Computed values

With LAK + Landauer transport, we obtain for W solute at the Σ19(116)[1-10] symmetric tilt GB in bcc Mo (replacing Mo, 1.63 solute atoms per nm²) (remark: the same calculation in r2SCAN missed its lab check on pure metals' clean boundaries; the solute hardly binds there; the solute's site lies off the boundary plane; may not be converged) a RA_doped − RA_clean of 0.016 fΩ m², an area-normalized resistance of 0.913 fΩ m², a mean probability of electron backscattering at the interface of 52.1 % and a Landauer conductance per unit cross-sectional area of 0.5705 ×10¹⁵ S/m². With LAK + Landauer transport, we obtain for the Al-decorated Σ9 (221)[1-10] symmetric tilt grain boundary in fcc Rh (replacing Rh, 1.15 solute atoms per nm²) (remark: the same calculation in r2SCAN missed its lab check on pure metals' clean boundaries; may not be converged) a RA_doped − RA_clean of 0.059 fΩ m², an area-normalized resistance of 0.456 fΩ m², a mean probability of electron backscattering at the interface of 50.9 % and a Landauer conductance per unit cross-sectional area of 1.116 ×10¹⁵ S/m².